Simulation summary

We ran LDA on BiIn2GaO6 [R3] and found that its average electron effective mass is 0.50 m_0.
When ordered Ge0.1Si0.9 [R3m] (uniaxial strain ε = -1.6% along [0001]) is calculated with Tersoff (force field), the energy difference ΔE with respect to the unstrained lattice is 2.675 meV/atom and the uniaxial stress (tension positive) is -2.663 GPa.
We ran PBE on PbBe3O4 [P-62c] and found that its C33 is 256.5 GPa, its C44 is 47.67 GPa, its ν_VRH is 0.294, its longitudinal sound velocity vl (polycrystalline) is 6.227 km s⁻¹, its transverse wave speed cT in a polycrystalline solid is 3.365 km s⁻¹ and its Debye temperature derived from elastic moduli is 508.8 K.
When ScCu2GaO4 [P-3m1] (P = 6 GPa) is calculated with r2SCAN0, the calculated band-gap energy is 3.74 eV.